rhombohedral lanthanum aluminum oxide LaAlO3 (R-3) was studied in DFT-r2SCAN (remark: without LO-TO splitting), where its highest zone-center phonon frequency equals 675 cm-1.
Within HSE12s, tetragonal Cu-Ni-Sn compound Cu2NiSn (P4/mmm) is found to have a density of states within about 0.2 eV of the Fermi level of 0.280 states/eV per atom and a mean Fermi velocity of 10.71 10⁵ m/s.
monoclinic hafnium titanium ruthenium nitride Hf2TiRuN4 (P2/m) was studied in HSE03, where its theoretical band gap equals 0.00 eV.
Within v2-sregTM, tetragonal HfO2 (-3% (110) biaxial strain) is found to have a theoretical smallest direct gap of 4.624 eV. Experiment gives unstrained HfO2 (phase not stated) a smallest direct gap of 5.9 eV.
rhombohedral scandium zirconium phosphide ScZrP2 (R-3m) was studied in optB88-vdW, where its density of states within about 0.2 eV of the Fermi level equals 0.395 states/eV per atom and its mean Fermi velocity equals 6.116 10⁵ m/s.
monoclinic ordered AgAuSe0.25S0.75 (Cm) was studied in DFT-PBEsol, where its highest zone-centre vibration of the computed cell equals 320.0 cm⁻¹.
Within optB88-vdW, monoclinic RbCdIrBr4Cl2 (C2) is found to have a volume of 32.7 Å³/atom.
Within MACE-MPA-0 (machine-learned potential), CoNiCuSn (Pmmm) is found to have a highest zone-centre vibration of the computed cell of 242.4 cm⁻¹ and an energy of mixing from Ni2CuSn and Co2CuSn in the P4/mmm structure of 1.491 meV/atom.
BeHg3Te4 (I-42m) was studied in r²SCANh, where its theoretical band gap equals 0.89 eV.
rhombohedral ordered Sr2NCl0.5I0.5 (R-3m) was studied in DFT-PBEsol, where its mean electron effective mass equals 0.51 m_e.
Within optB86b-vdW, Sr4SnTe5 (I4/mmm) (remark: doubtful: it includes the strain energy of another functional's geometry) is found to have a formation energy of -1.49 eV/atom.
Within DFT-PBEsol, triclinic CoSnCl5F (P1) is found to have a longitudinal speed of sound in a polycrystal of 3.977 km/s, a transverse speed of sound in a polycrystal of 2.348 km/s and an elastic Debye temperature of 281.4 K.
tetragonal ordered Mg0.5Cd0.5Se (I-42d) was studied in DFT-HSE06, where its theoretical band gap equals 2.50 eV.
Within AFQMC, monoclinic CsBrF2 (C2/m) is found to have a cohesive energy of 2.809 eV/atom.
Within optB86b-vdW, tetragonal Mo-Ru-Cu compound MoRu2Cu (I4/mmm) is found to have a density of states within about 0.2 eV of the Fermi level of 1.069 states/eV per atom and a mean Fermi velocity of 3.610 10⁵ m/s.
Within DFT (LDA), monoclinic ordered In0.75Ga0.25As0.5Sb0.5 (C2/m) (remark: doubtful: it includes the strain energy of another functional's geometry) is found to have a formation energy of -0.01 eV/atom.